Simulation summary

compound	space group	case	functional	result
monoclinic Al2Ga2NAs3	Cm	-	DFT (PBEsol)	enthalpy of formation -0.38 eV/atom
monoclinic C2H4O2SSe	Pc	under uniaxial strain of -1% in the [010] direction	HSE06+D3	calculated minimum direct band gap 4.656 eV; hole effective mass m_h* harmonically averaged over directions 1.655 m_0
Heusler InAg2Gd	-	[110]–[001] shear strain: +2.25%	hybrid DFT (HSE06)	calculated E_g 0.00 eV
trigonal PbScIO6	P312	-	WC	mean atomic volume 15.0 A^3/atom